Simulation summary

DFT-r2SCAN run on K2Ga4O7 in P-31m finished: formation energy = -2.07 eV/atom
DFT-r2SCAN run on Eu2ZnAl7 in P4mm finished: formation energy = -0.36 eV/atom
r2SCAN+U run on Cu2Mn3O8 in C2 finished: formation energy = -1.49 eV/atom
DFT-r2SCAN run on FePd6Cu2 in Fmmm finished: formation energy = -0.14 eV/atom
r2SCAN+rVV10 run on CsNbSe3 in Cmc2_1 finished: formation energy = -1.17 eV/atom
DFT-r2SCAN run on ZnP4O11 in P-1 finished: formation energy = -2.18 eV/atom
DFT-r2SCAN run on Sc3PtGa2Al3 in P-62m finished: formation energy = -0.93 eV/atom
DFT-r2SCAN run on Pd4CuZn5 in P4/mmm finished: formation energy = -0.49 eV/atom
r2SCAN+U+rVV10 run on Cs2MnBr4Cl2 in I4/mmm finished: formation energy = -1.48 eV/atom
DFT-r2SCAN run on V12PdSn3 in Pmmm finished: formation energy = -0.12 eV/atom
DFT-r2SCAN run on Nd2RhSi3 in P6/mmm finished: formation energy = -0.98 eV/atom
r2SCAN+U run on red bronze KMo3O9 in C2/m finished: formation energy = -2.00 eV/atom